DFT results

HSE06 (partly with r2SCAN force constants) + T-matrix and Boltzmann transport gives C_Al in corundum (Al2O3) (neutral defect with 1 unpaired electron and off-site relaxation of C, mean over all directions) (remark: the same calculation in r2SCAN missed its lab check; leaves out scattering by the defect's spin or reorientation) a defect concentration for a 10% reduction in lattice thermal conductivity at room temperature of 5.3e+19 per cm³.

HSE06 (partly with r2SCAN force constants) + T-matrix and Boltzmann transport gives O_As in GaAs (charge state -1, off-center O, free-carrier scattering neglected) (remark: the same calculation in r2SCAN missed its lab check on dopants that give free carriers; the defect's scattering is probably a little low; from a small supercell, whose images affect the defect strongly) a defect concentration for a 10% reduction in lattice thermal conductivity at room temperature of 2.5e+18 per cm³ and a defect concentration for a 50% reduction in lattice thermal conductivity at room temperature of 4e+19 per cm³.

HSE06 (partly with r2SCAN force constants) + T-matrix and Boltzmann transport gives Cd_Al in AlN (q = -1, w/o free-carrier scattering, directional avg.) (remark: the same calculation in r2SCAN missed its lab check on dopants that give free carriers; the defect's scattering is probably a little low; from a small supercell, whose images affect the defect strongly) a defect concentration for a 10% reduction in lattice thermal conductivity at room temperature of 2.3e+18 per cm³ and a defect concentration for a 50% reduction in lattice thermal conductivity at room temperature of 5.3e+19 per cm³.

PBEsol (partly with r2SCAN force constants) + T-matrix and Boltzmann transport predicts that Ta_Ga in ZnInGaO4 (R3m, rhombohedral) (orientationally averaged, ordered configuration, +2 charge state, without scattering by free carriers) (remark: the same calculation in r2SCAN missed its lab check on dopants that give free carriers; the defect's scattering is probably a little low; the real, disordered material conducts heat much less well) has a defect concentration for a 10% reduction in lattice thermal conductivity at room temperature of 4.2e+19 per cm³ and a defect concentration for a 50% reduction in lattice thermal conductivity at room temperature of 7.2e+20 per cm³.

PBEsol (partly with r2SCAN force constants) + T-matrix and Boltzmann transport gives N on C's site in 3C-SiC (F-43m) (charge +1, no free-carrier scattering) (remark: the same calculation in r2SCAN missed its lab check on dopants that give free carriers; the defect's scattering is probably a little low; the change in the bonds probably reaches beyond the atoms calculated) a defect concentration for a 10% reduction in lattice thermal conductivity at room temperature of 3.2e+20 per cm³.

HSE06 (partly with r2SCAN force constants) + T-matrix and Boltzmann transport gives P_O in bixbyite In2O3 (charge state +1, off-center P, free-carrier scattering neglected) (remark: the same calculation in r2SCAN missed its lab check on dopants that give free carriers; the defect's scattering is probably a little low) a defect concentration for a 10% reduction in lattice thermal conductivity at room temperature of 3.8e+19 per cm³ and a defect concentration for a 50% reduction in lattice thermal conductivity at room temperature of 7.3e+20 per cm³.

r2SCAN + T-matrix and Boltzmann transport gives Si_i in Ge (defect charge +2, carrier-phonon scattering not included) (remark: this method missed its lab check on dopants that give free carriers) a defect concentration for a 10% reduction in lattice thermal conductivity at room temperature of 1.5e+19 per cm³ and a defect concentration for a 50% reduction in lattice thermal conductivity at room temperature of 3.7e+20 per cm³.

r2SCAN + T-matrix and Boltzmann transport predicts that Mg_Ge in zincblende Ge0.5Si0.5 (F-43m, cubic) (ordered structure, neutral charge state, 2 unpaired electrons) (remark: this method missed its lab check; leaves out scattering by the defect's spin or reorientation; the change in the bonds probably reaches beyond the atoms calculated; rough, as its electronic state depends on the k-points; the real, disordered material conducts heat much less well; sensitive to a small gap between the defect's levels) has a defect concentration for a 10% reduction in lattice thermal conductivity at room temperature of 2.7e+18 per cm³ and a defect concentration for a 50% reduction in lattice thermal conductivity at room temperature of 3.8e+19 per cm³.